crystal & symmetry & functional & absorption cross section per particle volume (C$_{abs}$/V) for a small sphere immersed in water, 400 to 700 nm [μm²/μm³] & absorption cross section per particle volume (C$_{abs}$/V) for a small sphere immersed in water, 700 to 1350 nm [μm²/μm³] \\
\hline
Mg$_6$PtAu$_2$ & #71 & r2SCAN meta-GGA & 17 & 3.2 \\
CaMg$_8$Rh$_4$ & #139 & r2SCAN meta-GGA & 23 & 6.7 \\
LaMgNiAl & #36 & r2SCAN meta-GGA & 14 & 4.9 \\
Mg$_3$In$_{13}$ & #123 & r2SCAN meta-GGA & 3.4 & 0.78 \\
type-I clathrate Na$_4$Si$_{23}$ & - & r2SCAN meta-GGA & 4.3 & 12 \\
Ni$_3$PdO & #221 & r2SCAN meta-GGA & 15 & 5.8 \\
MgCoSi & #62 & r2SCAN meta-GGA & 16 & 5.2 \\
SrMg2Ge2 & I4/mmm & r2SCAN meta-GGA & 12 & 2.9 \\
Pb$_2$As$_2$Po$_5$ & #164 & r2SCAN+rVV10 & 6.7 & 1.0 \\
Zr$_4$SiC$_2$ & #63 & r2SCAN meta-GGA & 13 & 6.8 \\
Y$_8$ZnSe$_4$S$_3$ & #166 & r2SCAN meta-GGA & 36 & 10 \\
BaAg4Sn6 & P-6m2 & r2SCAN meta-GGA & 13 & 2.6 \\
CaZr$_2$Pd$_9$ & #123 & r2SCAN meta-GGA & 9.7 & 2.4 \\
V$_4$MnGa & #123 & r2SCAN meta-GGA & 9.4 & 3.7 \\
MgIr$_2$Ge & #63 & r2SCAN meta-GGA & 16 & 5.6 \\
BaSrSb2As2 & Pm & r2SCAN+rVV10 & 16 & 3.9 \\